Calculated properties

We ran PBE on In₈RhCe₂ in P4/mmm, No. 123 and found that its enthalpy of formation is -0.43 eV atom⁻¹.
When Rh₂Os₅Ta₉ in I4/mmm, No. 139 is calculated with PBE, the magnetic moment is 0.00 μB/atom.